Computed values

AlGa₃S₄I₄ [Cm] by HSE06+D3 => computed lowest direct band-gap energy E_dir 2.227 eV, orientationally averaged effective hole mass (harmonic average) 0.762 mₑ
Ca₄NiO₆ [R3̄c] by r²SCANh => computed lowest direct band-gap energy E_dir 2.629 eV
Zn₂STe [I4̄2d] by SCAN0 => computed lowest direct band-gap energy E_dir 3.449 eV
LaLuO3 [Pm-3m] by r2SCAN meta-GGA => computed lowest direct band-gap energy E_dir 1.820 eV [expt.: LaLuO3 (perovskite, Pnma): optical gap = 5.6 eV]
LiNb₁₃O₃₃ [C2/m] by HISS => computed lowest direct band-gap energy E_dir 4.482 eV, orientationally averaged effective hole mass (harmonic average) 6.955 mₑ
CClN [I4mm] by DFT-LDA => computed lowest direct band-gap energy E_dir 5.161 eV
Sn₃O₄ [P2₁/c] by N12-SX => computed lowest direct band-gap energy E_dir 2.861 eV
In₂Se₅ [Cc] by r²SCANh => computed lowest direct band-gap energy E_dir 2.068 eV
C₅H₄Br₂OS₂ [C2/c], at 4 GPa by GW (G0W0@PBE) => computed lowest direct band-gap energy E_dir 3.577 eV
C₆H₉N₃S₂ [P2₁], -1.2% biaxial strain in the (001) plane by HSE06+D3(BJ) => computed lowest direct band-gap energy E_dir 2.850 eV, orientationally averaged effective hole mass (harmonic average) 2.857 mₑ
BaAlCuS₃ [Cmcm] by EV93 => computed lowest direct band-gap energy E_dir 0.946 eV
Sr₃GeH₂ [Cmcm], on the lattice of Sr3PbH2 by DFT (PBEsol) (remark: doubtful: the gap is so narrow that the bands may be crossed or inverted) => computed lowest direct band-gap energy E_dir 0.038 eV
LiNbIrTl [F-43m], on the lattice of LiNbIrAl by MVS => computed lowest direct band-gap energy E_dir 1.244 eV
CuAgGa2S3Te [Cm] by DFT (PBEsol) => computed lowest direct band-gap energy E_dir 0.173 eV
Pb₂SnTiO₆ [Fm3̄m] by DFT (PBEsol) => computed lowest direct band-gap energy E_dir 2.569 eV
chalcopyrite ZnSnAs₂ [I4̄2d], -0.75% biaxial strain in the (001) plane by HSE06 hybrid DFT => computed lowest direct band-gap energy E_dir 0.715 eV, energy difference ΔE with respect to the unstrained lattice 0.927 meV per atom, mean in-plane normal stress in the tension-positive convention -0.743 GPa [expt.: unstrained ZnSnAs2 (I-42d): band gap = 0.73 eV]